ZrC (Fm-3m), F trapped at a vacancy of C by r²SCAN (remark: not checked against measurements) => log₁₀(N_vac/N_host) for a trapped F fraction of 0.5 at T = 100 °C -56.5, log₁₀(N_vac/N_host) for a trapped F fraction of 0.5 at T = 400 °C -30.9, log₁₀(N_vac/N_host) for a trapped F fraction of 0.5 at T = 800 °C -19.0